Calculated properties

Calculations on the Cd3ZnS2Se2 (010) surface (space group Cm) (6.3 Å slab) with CHGNet 0.3.0 (machine-learned potential) yield a surface energy σ of 0.2 J m-2.
Calculations on the HfSnO4 (010) surface (space group Pnc2) (7.3 Å slab) with DFT-PBE yield a surface energy σ of 1.7 J m-2.
With DFT-PBEsol, we obtain for the (001) surface of Au3In (space group Pmmn) (10.3 Å film) a surface energy σ of 0.7 J m-2.
With DFT-PBE, we obtain for the (110) surface of RuNiSi2 (space group P4/mmm) (8.2 Å film) (remark: doubtful: it includes the strain energy of another functional's geometry) a surface energy σ of 0.9 J m-2.
Calculations on the (001) surface of ferruccite (NaBF4) (space group Cmcm) (3.5 Å film) with SevenNet-l3i5 (machine-learned potential) yield a surface energy σ of 0.2 J m-2.
Calculations on the (110) surface of PtCu2 (space group Immm) (10.9 Å film) with DFT (r2SCAN) (remark: doubtful: it includes the strain energy of another functional's geometry) yield a surface energy σ of 1.5 J m-2.
With DFT (r2SCAN), we obtain for the body-centered tetragonal indium metal (110) surface (14.6 Å slab) a surface energy σ of 0.4 J m-2. As measured, In (I4/mmm) has a mean surface energy of 0.63 J/m² (generally measured just below the melting point).
Calculations on the bcc molybdenum (110) surface (11.2 Å slab) with optB86b-vdW (remark: doubtful: it includes the strain energy of another functional's geometry) yield a surface energy σ of 3.2 J m-2. Measurements on Mo (bcc, Im-3m) find a mean surface energy of 2.2 J/m².
Calculations on the WPb2 (0001) surface (space group P6_222) (5.1 Å slab) with PET-MAD-S 1.6 (machine-learned potential) yield a surface energy σ of 0.4 J m-2.
Calculations on the eta-AuSn4 (001) surface (space group Ccce) (6.7 Å slab) with rev-vdW-DF2 (remark: doubtful: it includes the strain energy of another functional's geometry) yield a surface energy σ of 0.6 J m-2.
Calculations on the hafnium(IV) silicate (010) surface (space group Cmmm) (13.1 Å slab) with DFT (r2SCAN) yield a surface energy σ of 1.4 J m-2.
Calculations on the cubic ruthenium ditelluride (001) surface (9.6 Å slab) with PET-MAD-S 1.6 (machine-learned potential) yield a surface energy σ of 0.9 J m-2.
With MACE-MPA-0+D3(BJ) (machine-learned potential), we obtain for the Li4PCl (11-20) surface (space group R-3m) (10.5 Å slab) a surface energy σ of 0.6 J m-2.
With DFT-PBE, we obtain for the MgZnO2 (010) surface (space group Pmc2_1) (11.4 Å slab) a surface energy σ of 0.9 J m-2.
Calculations on the hafnium(IV) oxide (100) surface (space group Pca2_1) (5.2 Å slab) with DFT-PBEsol (remark: doubtful: the cells may differ in a second way, such as a distortion that only some of them made, so their differences needn't come from the stated change) yield a surface energy σ of 1.4 J m-2.
With PET-OMat-S (machine-learned potential), we obtain for the CdAs (010) surface (space group Pbca) (11.7 Å slab) a surface energy σ of 0.4 J m-2.
Calculations on the CdHgZnTe3 (010) surface (space group Imm2) (4.5 Å slab) with PET-OMat-S (machine-learned potential) yield a surface energy σ of 0.1 J m-2.
With EAM (force field), we obtain for the (111) surface of Au (space group Fm-3m) (14.2 Å film) a surface energy σ of 1.2 J m-2. In experiments on Au (Fm-3m), the mean surface energy is 1.39 J/m² (at the melting point).
With SevenNet-l3i5 (machine-learned potential), we obtain for the (11-20) surface of PdNi2 (space group P-3m1) (3.9 Å film) a surface energy σ of 2.0 J m-2.
With PET-OMat-S+D3(BJ) (machine-learned potential), we obtain for the wurtzite zinc monosulfide (11-20) surface (space group P6_3mc) (7.7 Å slab) a surface energy σ of 0.6 J m-2.
Calculations on the IrRhPd2 (010) surface (space group C2/m) (6.8 Å slab) with DFT-PBEsol yield a surface energy σ of 2.5 J m-2.
Calculations on the HfMoSi (001) surface (space group Pnma) (4.1 Å slab) with PET-OMAD-S (machine-learned potential) yield a surface energy σ of 2.6 J m-2.
Calculations on the titanium(II) selenide (001) surface (space group Pnma) (6.3 Å slab) with DFT (r2SCAN) yield a surface energy σ of 0.8 J m-2.
With PET-OMat-S (machine-learned potential), we obtain for the TiNiGe2 (100) surface (space group Pmn2_1) (7.7 Å slab) a surface energy σ of 1.1 J m-2.